r2SCAN meta-GGA predicts that Ca<sub>3</sub>LaIn<sub>4</sub> in R-3m, no. 166 has a plasma frequency of 4.23 eV, a rms Fermi velocity of 6.22 ×10⁵ m/s, a resistivity times mean free path of 18.1 ×10⁻¹⁶ Ω m², a lowest plasma frequency of 4.14 eV, a highest plasma frequency of 4.41 eV and a resistivity times mean free path along best axis of 17.0 ×10⁻¹⁶ Ω m².

r2SCAN meta-GGA predicts that Y<sub>3</sub>ScZn in Cmcm, no. 63 has a plasma frequency of 2.20 eV, a rms Fermi velocity of 2.26 ×10⁵ m/s, a resistivity times mean free path of 25.5 ×10⁻¹⁶ Ω m², a lowest plasma frequency of 0.97 eV, a highest plasma frequency of 2.60 eV and a resistivity times mean free path along best axis of 17.1 ×10⁻¹⁶ Ω m².